First-principles data

trigonal RaCa2Sb2 in P-3m1, no. 164
functional: N12
elastic tensor component C33: 42.78 GPa
elastic tensor component C44: 22.03 GPa
ν_H: 0.265
polycrystalline P-wave velocity: 3.332 km/s
speed of sound (shear waves, polycrystal): 1.885 km/s
θ_D from the mean sound velocity: 183.5 K

tetragonal MgLa3Y2 in P4/mmm, no. 123
functional: PBEsol
elastic tensor component C33: 42.23 GPa
elastic tensor component C44: 28.87 GPa
ν_H: 0.294
polycrystalline P-wave velocity: 3.207 km/s
speed of sound (shear waves, polycrystal): 1.732 km/s
θ_D from the mean sound velocity: 181.5 K